We ran r²SCAN on L12 AuCu3 in Pm-3m (+3% uniaxial strain along [001]) and found that its density of states within about 0.2 eV of the Fermi level is 0.289 states/eV per atom, its mean Fermi velocity is 8.791 10⁵ m/s, its energy relative to the unstrained cell is 2.640 meV/atom and its uniaxial stress, positive in tension is 3.016 GPa.
When Cu3Sn in P63/mmc (+3% uniaxial strain along [1-100]) is calculated with r²SCAN, the density of states within about 0.2 eV of the Fermi level is 0.267 states/eV per atom and the uniaxial stress, positive in tension is 2.386 GPa.
We ran GGA-PBE on MnP-type IrSi in Pnma (+4.5% shear strain between [100] and [010]) and found that its density of states within about 0.2 eV of the Fermi level is 0.398 states/eV per atom, its energy relative to the unstrained cell is 8.513 meV/atom and its shear stress is 4.122 GPa.
We ran RPBE on a 2D sheet of FeVCl6 (on the lattice of VFeBr6) and found that its density of states within about 0.2 eV of the Fermi level is 0.729 states/eV per atom, its spin polarisation near the Fermi level is -100 % and its largest spin moment on one atom is 3.790 μB.
When CaNa in P4/mmm is calculated with GGA-PBEsol, the density of states within about 0.2 eV of the Fermi level is 0.751 states/eV per atom.
We ran GGA-PBE on Ni4Ge3Si3 in P-6m2 and found that its density of states within about 0.2 eV of the Fermi level is 0.302 states/eV per atom.
When WNbGe2Si2 in Cm is calculated with revPBE, the density of states within about 0.2 eV of the Fermi level is 0.270 states/eV per atom.
When GaAg2Ba in R-3m (+1.5% biaxial strain in the (0001) plane) is calculated with DFT-LDA, the density of states within about 0.2 eV of the Fermi level is 0.565 states/eV per atom.
We ran GGA-PBE on V2HfC2Si in P3m1 (-3.6% biaxial strain in the (0001) plane) and found that its density of states within about 0.2 eV of the Fermi level is 0.752 states/eV per atom and its mean in-plane stress, positive in tension is -10.80 GPa.
When Ni6PdMn in P4/mmm is calculated with DFT-LDA, the density of states within about 0.2 eV of the Fermi level is 1.587 states/eV per atom, the spin polarisation near the Fermi level is -32.64 % and the largest spin moment on one atom is 3.067 μB.
We ran GGA-PBEsol on Hf4CN in I-4m2 (-2.25% biaxial strain in the (001) plane, other dimensions held) and found that its density of states within about 0.2 eV of the Fermi level is 0.373 states/eV per atom and its mean in-plane stress, positive in tension is -12.68 GPa.
We ran r²SCAN on Al2LaRbGe2 in Pmm2 and found that its density of states within about 0.2 eV of the Fermi level is 0.409 states/eV per atom.
When TiWRu2N2 in P4mm is calculated with WC, the density of states within about 0.2 eV of the Fermi level is 0.701 states/eV per atom.
When Al3PtRu4Ti2 in R3m is calculated with r²SCAN, the density of states within about 0.2 eV of the Fermi level is 0.326 states/eV per atom.
When AlCo in R-3m is calculated with r²SCAN, the density of states within about 0.2 eV of the Fermi level is 0.774 states/eV per atom, the mean Fermi velocity is 3.265 10⁵ m/s, the spin polarisation near the Fermi level is -63.32 % and the largest spin moment on one atom is 1.152 μB.
Measurements on HfN (Fm-3m) find a Young's modulus of 420 GPa (ceramic, 298 K, 5% porosity). Measurements on HfN (cubic, Fm-3m) find a shear modulus of 202 GPa. We ran r²SCAN on HfN in P63/mmc and found that its density of states within about 0.2 eV of the Fermi level is 0.247 states/eV per atom, its shear modulus (Hill average) is 172.7 GPa, its Young's modulus (Hill average) is 430.9 GPa, its elastic constant C11 is 562.4 GPa, its elastic constant C12 is 161.3 GPa and its elastic constant C13 is 129.9 GPa.
When NiPt2Co in Pmmm is calculated with revPBE, the density of states within about 0.2 eV of the Fermi level is 1.159 states/eV per atom, the mean Fermi velocity is 3.095 10⁵ m/s, the spin polarisation near the Fermi level is -58.64 % and the largest spin moment on one atom is 2.015 μB.
We ran TPSS on TiMoCN in P3m1 and found that its density of states within about 0.2 eV of the Fermi level is 0.874 states/eV per atom and its mean Fermi velocity is 2.585 10⁵ m/s.
When TiHfC2 in P4/mmm is calculated with GGA-PBEsol, the density of states within about 0.2 eV of the Fermi level is 0.149 states/eV per atom and the mean Fermi velocity is 5.168 10⁵ m/s.
We ran revPBE+D3(BJ) on LiKBr3 in R3c (on the lattice of KAgBr3) and found that its density of states within about 0.2 eV of the Fermi level is 1.464 states/eV per atom.
We ran GGA-PBE on NiCo5Ti4 in P4/mmm (+0.8% uniaxial strain along [100]) (remark: doubtful) and found that its density of states within about 0.2 eV of the Fermi level is 1.095 states/eV per atom, its spin polarisation near the Fermi level is -9.19 %, its largest spin moment on one atom is 0.974 μB and its energy relative to the unstrained cell is 0.289 meV/atom.
We ran GGA-PBE on AlNi2Mo in Fm-3m and found that its density of states within about 0.2 eV of the Fermi level is 0.805 states/eV per atom and its mean Fermi velocity is 3.329 10⁵ m/s.
When MgLi2 in Fd-3m (+2% biaxial strain in the (001) plane, other dimensions held) is calculated with GGA-PBEsol, the density of states within about 0.2 eV of the Fermi level is 0.535 states/eV per atom, the energy relative to the unstrained cell is 2.286 meV/atom and the mean in-plane stress, positive in tension is 0.975 GPa.
We ran DFT-LDA on rocksalt TaC and found that its density of states within about 0.2 eV of the Fermi level is 0.324 states/eV per atom and its mean Fermi velocity is 9.342 10⁵ m/s.
When AlPb in R-3m is calculated with GGA-PBE, the density of states within about 0.2 eV of the Fermi level is 0.474 states/eV per atom and the mean Fermi velocity is 12.34 10⁵ m/s.
We ran vdW-DF-C09 on layered perovskite Sr2RuO4 in I4/mmm and found that its density of states within about 0.2 eV of the Fermi level is 0.505 states/eV per atom and its largest spin moment on one atom is 0.000 μB.
We ran r²SCAN+rVV10 on Hg2Ga in P-62m and found that its density of states within about 0.2 eV of the Fermi level is 0.367 states/eV per atom.
We ran PBE+D3(BJ) on MoNbS3Se in P3m1 (+0.5% uniaxial strain along [1-100]) and found that its density of states within about 0.2 eV of the Fermi level is 0.454 states/eV per atom, its energy relative to the unstrained cell is 0.194 meV/atom and its uniaxial stress, positive in tension is 0.879 GPa.
When BiRuLa2O6 in R3 (at 5 GPa) is calculated with vdW-DF-C09, the density of states within about 0.2 eV of the Fermi level is 0.350 states/eV per atom, the spin polarisation near the Fermi level is -89.74 % and the largest spin moment on one atom is 0.723 μB.
When rock-salt ZrC in Fm-3m is calculated with rSCAN, the density of states within about 0.2 eV of the Fermi level is 0.136 states/eV per atom.
When PbPt6Sb in P4/mmm is calculated with GGA-PBE, the density of states within about 0.2 eV of the Fermi level is 0.549 states/eV per atom.
When TiS2 in P-3m1 (+3% biaxial strain in the (0001) plane, other dimensions held) is calculated with DFT-LDA (remark: doubtful), the density of states within about 0.2 eV of the Fermi level is 0.167 states/eV per atom.